First-principles data

Within HISS, the (C_Si–Al_Si) defect complex in β-Si3N4 (spin magnetic moments of 2 and 1 μB in charge states +1 and 0, respectively) (remark: the same atoms are lower as another defect; a lower electronic state was found; such values missed their lab check) is found to have a photoluminescence linewidth at 0 K for recombination of a conduction-band electron with the defect in charge state +1 of 0.63 eV.

Au_Zr in monoclinic ZrO2 (spin magnetic moments of 0 and 1 μB in charge states -1 and -2, respectively) was studied in DD-r2SCAN (remark: such values missed their lab check), where its photoluminescence linewidth at 0 K for recombination of a conduction-band electron with the defect in charge state -1 equals 0.62 eV.

Co on Ti's site in rutile TiO2 (P42/mnm) (net spin 1 μB at charge 0 and 2 μB at charge -1, in a metastable form at charge -1) was studied in DD-r2SCAN (remark: the same atoms are lower as another defect; a lower electronic state was found; depends on the cell's size; such values missed their lab check), where its photoluminescence linewidth at 0 K for recombination of a conduction-band electron with the defect in charge state 0 equals 0.51 eV.

Within DD-r2SCAN, W_Al in alpha-Al2O3 (spin magnetic moments of 1 and 2 μB in charge states +2 and +1, respectively) (remark: a lower state was found; such values missed their lab check) is found to have a photoluminescence linewidth at 0 K for recombination of a conduction-band electron with the defect in charge state +2 of 0.78 eV and an emission bandwidth at 0 K for hole capture by a center of charge +1 of 0.73 eV.

The (Cl_i–C_Si) defect complex in Si (μ_tot(q = 0) = 1 μB, μ_tot(q = -1) = 0 μB, q = 0 in a metastable atomic configuration) was studied in HISS (remark: it has rearranged away from the named sites; such values missed their lab check), where its emission bandwidth at 0 K for hole capture by a center of charge -1 equals 0.14 eV.

P on Al's site in wurtzite AlN (P63mc) (net spin 1 μB at charge -1 and 0 μB at charge -2) was studied in HISS (remark: one charge is never the lowest (negative U); such values missed their lab check), where its emission bandwidth at 0 K for hole capture by a center of charge -2 equals 0.58 eV.

The (V_Si–Ga_Si) defect complex in 4H-SiC (both defect sites at hexagonal (h) Si positions, net magnetization 2 μB in charge state -1 and 3 μB in charge state -2) was studied in r2SCAN meta-GGA (remark: the same atoms are lower as another defect; the spin is unsure; may be a broken-symmetry spin state; the pair isn't bound at some charges; such values missed their lab check), where its photoluminescence linewidth at 0 K for recombination of a conduction-band electron with the defect in charge state -1 equals 0.31 eV and its emission bandwidth at 0 K for hole capture by a center of charge -2 equals 0.31 eV.

A vacancy of Si in ZrSiO4 (I41/amd) (net spin 1 μB at charge -3 and 0 μB at charge -4) was studied in DD-r2SCAN (remark: one charge is never the lowest (negative U); such values missed their lab check), where its photoluminescence linewidth at 0 K for recombination of a conduction-band electron with the defect in charge state -3 equals 0.65 eV and its emission bandwidth at 0 K for hole capture by a center of charge -4 equals 0.61 eV.

Within DD-r2SCAN, S_O in monoclinic Ga2O3 (O site with 3 Ga ligands, mean bond length 1.91 Å, net spin moment 1 μB when the charge is +3 and 0 μB when it is +2) (remark: one charge is never the lowest (negative U); such values missed their lab check) is found to have a photoluminescence linewidth at 0 K for recombination of a conduction-band electron with the defect in charge state +3 of 0.55 eV.

Sb_Ga in GaP (spin magnetic moments of 0 and 1 μB in charge states +2 and +1, respectively) was studied in r2SCAN meta-GGA (remark: such values missed their lab check), where its photoluminescence linewidth at 0 K for recombination of a conduction-band electron with the defect in charge state +2 equals 0.19 eV and its emission bandwidth at 0 K for hole capture by a center of charge +1 equals 0.19 eV.

N_O in hexagonal La2O3 (P-3m1, No. 164) (spin magnetic moments of 2 and 1 μB in charge states +3 and +2, respectively) was studied in DD-r2SCAN (remark: one charge is never the lowest (negative U); such values missed their lab check), where its photoluminescence linewidth at 0 K for recombination of a conduction-band electron with the defect in charge state +3 equals 0.48 eV.